DFT results

Q: What does DFT-r2SCAN give for Cd3BeS4 (space group P-43m)?
A: The frequency of the strongest Raman-active phonon is 88 1/cm, the area % of the strongest Raman peak is 46, the Raman efficiency (strongest line) is 570 ×10⁻⁹ per cm per sr, the summed Raman efficiency ΣS_i (all peaks) is 1200 ×10⁻⁹ per cm per sr and the average electronic dielectric constant is 5.42.

Q: What does DFT-r2SCAN give for Ca2HfZrN4 (space group P2/m)?
A: The frequency of the strongest Raman-active phonon is 624 1/cm, the area % of the strongest Raman peak is 76, the Raman efficiency (strongest line) is 990 ×10⁻⁹ per cm per sr, the summed Raman efficiency ΣS_i (all peaks) is 1300 ×10⁻⁹ per cm per sr and the average electronic dielectric constant is 8.35.

Q: What does DFT-r2SCAN give for CaZrV$_{2}$O$_{8}$ (calcium zirconium vanadium oxide) (space group I$\bar{4}$m2)?
A: The frequency of the strongest Raman-active phonon is 921 1/cm, the area % of the strongest Raman peak is 24, the Raman efficiency (strongest line) is 380 ×10⁻⁹ per cm per sr, the summed Raman efficiency ΣS_i (all peaks) is 1600 ×10⁻⁹ per cm per sr and the average electronic dielectric constant is 4.39.

Q: What does DFT-r2SCAN give for Ag$_{3}$(SO$_{4}$)F (space group P$\bar{4}$3m)?
A: The frequency of the strongest Raman-active phonon is 965 1/cm, the area % of the strongest Raman peak is 59, the Raman efficiency (strongest line) is 240 ×10⁻⁹ per cm per sr, the summed Raman efficiency ΣS_i (all peaks) is 400 ×10⁻⁹ per cm per sr and the average electronic dielectric constant is 3.43.

Task: estimate the DFT-r2SCAN result for orthorhombic bismuth vanadium tetraoxide.
Answer: frequency of the strongest Raman-active phonon 887 1/cm, area % of the strongest Raman peak 27, Raman efficiency (strongest line) 1500 ×10⁻⁹ per cm per sr, summed Raman efficiency ΣS_i (all peaks) 5700 ×10⁻⁹ per cm per sr and average electronic dielectric constant 5.64

Q: What does DFT-r2SCAN give for Sr3(BO3)2 (space group R-3c)?
A: The frequency of the strongest Raman-active phonon is 907 1/cm, the area % of the strongest Raman peak is 24, the Raman efficiency (strongest line) is 16 ×10⁻⁹ per cm per sr, the summed Raman efficiency ΣS_i (all peaks) is 67 ×10⁻⁹ per cm per sr and the average electronic dielectric constant is 2.94.

Q: What does DFT-r2SCAN give for Y3InO6 (space group R-3)?
A: The frequency of the strongest Raman-active phonon is 437 1/cm, the area % of the strongest Raman peak is 16, the Raman efficiency (strongest line) is 44 ×10⁻⁹ per cm per sr, the summed Raman efficiency ΣS_i (all peaks) is 280 ×10⁻⁹ per cm per sr and the average electronic dielectric constant is 3.80.

Q: What does r2SCAN+rVV10 and r2SCAN give for antimony orthophosphate (space group P2$_{1}$/m)?
A: The frequency of the strongest Raman-active phonon is 356 1/cm, the area % of the strongest Raman peak is 45, the Raman efficiency (strongest line) is 420 ×10⁻⁹ per cm per sr, the summed Raman efficiency ΣS_i (all peaks) is 940 ×10⁻⁹ per cm per sr and the average electronic dielectric constant is 3.50.